Calculations on a Mg_Si center (site 2 of 4) in O2 Si1 in P1 (1 in 8) with DFT (r2SCAN) yield a strong-absorption onset (α = 10 μm⁻¹) of 8.308 eV, a R(589 nm) of 2.841 %, a refractive index at 589 nm of 1.313, an absorption index k at 589 nm of 0.236, a refractive index at 193 nm of 1.503 and an absorption index k at 193 nm of 0.016. Calculations on Ga3Al2InSb3As3 in P1 with TASK yield a strong-absorption onset (α = 10 μm⁻¹) of 2.415 eV, a R(589 nm) of 31.46 %, a refractive index at 589 nm of 3.532, an absorption index k at 589 nm of 0.270, a refractive index at 193 nm of 1.475 and an absorption index k at 193 nm of 2.621. With SG4, we obtain for Ba substituting for Sr in SrSnO3 in Imma (12.5% Ba) a strong-absorption onset (α = 10 μm⁻¹) of 3.262 eV, a R(589 nm) of 15.65 %, a refractive index at 589 nm of 2.309, an absorption index k at 589 nm of 0.032, a refractive index at 193 nm of 2.469 and an absorption index k at 193 nm of 0.779. Calculations on Al1 H1 Ra1 Si1 in P3m1 with HLE17 yield a strong-absorption onset (α = 10 μm⁻¹) of 1.793 eV, a R(589 nm) of 38.45 %, a refractive index at 589 nm of 4.083, an absorption index k at 589 nm of 0.833, a refractive index at 193 nm of 0.946 and an absorption index k at 193 nm of 1.680. Calculations on H6 Mg1 Sr2 in P-3m1 with DFT (r2SCAN) (remark: doubtful: two programs disagree under PBEsol) yield a strong-absorption onset (α = 10 μm⁻¹) of 4.127 eV. With SCAN, we obtain for MgSnGeO3 in Cm a strong-absorption onset (α = 10 μm⁻¹) of 2.697 eV, a R(589 nm) of 18.64 %, a refractive index at 589 nm of 2.520, an absorption index k at 589 nm of 0.000, a refractive index at 193 nm of 1.718 and an absorption index k at 193 nm of 1.097. With r2SCAN+rVV10, we obtain for Ge2O3 in R-3 a strong-absorption onset (α = 10 μm⁻¹) of 3.877 eV, a R(589 nm) of 13.16 %, a refractive index at 589 nm of 2.139, an absorption index k at 589 nm of 0.000, a refractive index at 193 nm of 1.920 and an absorption index k at 193 nm of 0.913. Calculations on Na1 S1 Sb1 Se1 in P2/m with TASK yield a strong-absorption onset (α = 10 μm⁻¹) of 2.484 eV, a R(589 nm) of 30.87 %, a refractive index at 589 nm of 3.498, an absorption index k at 589 nm of 0.080, a refractive index at 193 nm of 1.084 and an absorption index k at 193 nm of 2.203. Calculations on Al2 Ca1 Mg2 N4 in Cm with DFT (PBEsol) yield a strong-absorption onset (α = 10 μm⁻¹) of 3.450 eV, a R(589 nm) of 18.51 %, a refractive index at 589 nm of 2.510, an absorption index k at 589 nm of 0.000, a refractive index at 193 nm of 2.128 and an absorption index k at 193 nm of 1.247. Calculations on Bi2SnO5 in Cmc21 with DFT (r2SCAN) yield a strong-absorption onset (α = 10 μm⁻¹) of 3.453 eV, a R(589 nm) of 17.18 %, a refractive index at 589 nm of 2.416, an absorption index k at 589 nm of 0.000, a refractive index at 193 nm of 2.356 and an absorption index k at 193 nm of 1.047. With DD-r2SCANH, we obtain for Ca1 O12 Sr3 Zr4 in Pm a strong-absorption onset (α = 10 μm⁻¹) of 6.611 eV, a R(589 nm) of 10.29 %, a refractive index at 589 nm of 1.944, an absorption index k at 589 nm of 0.000, a refractive index at 193 nm of 2.544 and an absorption index k at 193 nm of 0.057. With DFT (PBEsol), we obtain for Al4 As1 Cd1 Sb3 Se1 in Pm a strong-absorption onset (α = 10 μm⁻¹) of 2.115 eV, a R(589 nm) of 38.25 %, a refractive index at 589 nm of 4.191, an absorption index k at 589 nm of 0.452, a refractive index at 193 nm of 0.934 and an absorption index k at 193 nm of 2.200. Calculations on As3 Be2 N1 Si2 in C2 with PBEsol0 yield a strong-absorption onset (α = 10 μm⁻¹) of 3.435 eV, a R(589 nm) of 26.59 %, a refractive index at 589 nm of 3.129, an absorption index k at 589 nm of 0.002, a refractive index at 193 nm of 2.797 and an absorption index k at 193 nm of 2.738. With DFT (r2SCAN), we obtain for Ga1 In1 S4 Sr1 in I222 a strong-absorption onset (α = 10 μm⁻¹) of 3.657 eV, a R(589 nm) of 17.67 %, a refractive index at 589 nm of 2.450, an absorption index k at 589 nm of 0.000, a refractive index at 193 nm of 2.564 and an absorption index k at 193 nm of 1.897. With DFT (r2SCAN), we obtain for Ag4 Ge1 S6 Si1 in Cm a strong-absorption onset (α = 10 μm⁻¹) of 2.141 eV, a R(589 nm) of 26.35 %, a refractive index at 589 nm of 3.046, an absorption index k at 589 nm of 0.417, a refractive index at 193 nm of 2.162 and an absorption index k at 193 nm of 1.406. With HISS, we obtain for Ag1 O2 Sc1 in C2/m a strong-absorption onset (α = 10 μm⁻¹) of 4.917 eV, a R(589 nm) of 13.54 %, a refractive index at 589 nm of 2.164, an absorption index k at 589 nm of 0.000, a refractive index at 193 nm of 2.146 and an absorption index k at 193 nm of 1.562. Calculations on a Mo_W center (site 1 of 2) in Mn3 O6 W1 in R-3 (1 in 4) with DFT (r2SCAN) (remark: not the ground state) yield a strong-absorption onset (α = 10 μm⁻¹) of 1.076 eV, a R(589 nm) of 19.96 %, a refractive index at 589 nm of 2.033, an absorption index k at 589 nm of 0.980, a refractive index at 193 nm of 2.098 and an absorption index k at 193 nm of 0.954. With B1WC, we obtain for ZrNH in P4/nmm a strong-absorption onset (α = 10 μm⁻¹) of 2.978 eV, a R(589 nm) of 25.27 %, a refractive index at 589 nm of 3.022, an absorption index k at 589 nm of 0.004, a refractive index at 193 nm of 2.409 and an absorption index k at 193 nm of 1.866. With TPSSh, we obtain for BiInO3 in Pna21 a strong-absorption onset (α = 10 μm⁻¹) of 3.977 eV, a R(589 nm) of 16.68 %, a refractive index at 589 nm of 2.381, an absorption index k at 589 nm of 0.000, a refractive index at 193 nm of 2.213 and an absorption index k at 193 nm of 1.496. With mBJ, we obtain for Ge2 Si5 Sn1 in I-42m a strong-absorption onset (α = 10 μm⁻¹) of 2.556 eV, a R(589 nm) of 37.01 %, a refractive index at 589 nm of 4.106, an absorption index k at 589 nm of 0.047, a refractive index at 193 nm of 0.998 and an absorption index k at 193 nm of 2.587. Calculations on FrAg3S2 in P-3m1 with hybrid DFT (HSE06) yield a strong-absorption onset (α = 10 μm⁻¹) of 3.613 eV, a R(589 nm) of 12.26 %, a refractive index at 589 nm of 2.077, an absorption index k at 589 nm of 0.000, a refractive index at 193 nm of 1.235 and an absorption index k at 193 nm of 1.141. With DFT (r2SCAN), we obtain for Ba1 Co1 O8 Se2 in C2/m a strong-absorption onset (α = 10 μm⁻¹) of 4.046 eV, a R(589 nm) of 9.782 %, a refractive index at 589 nm of 1.910, an absorption index k at 589 nm of 0.001, a refractive index at 193 nm of 2.018 and an absorption index k at 193 nm of 0.659. With DFT (PBEsol), we obtain for InGaO3 in P61 a strong-absorption onset (α = 10 μm⁻¹) of 3.177 eV, a R(589 nm) of 12.53 %, a refractive index at 589 nm of 2.095, an absorption index k at 589 nm of 0.015, a refractive index at 193 nm of 1.827 and an absorption index k at 193 nm of 0.539. Calculations on LaScVAsO8 in I-4m2 with DFT (r2SCAN) yield a strong-absorption onset (α = 10 μm⁻¹) of 4.011 eV, a R(589 nm) of 13.12 %, a refractive index at 589 nm of 2.136, an absorption index k at 589 nm of 0.000, a refractive index at 193 nm of 2.438 and an absorption index k at 193 nm of 0.851.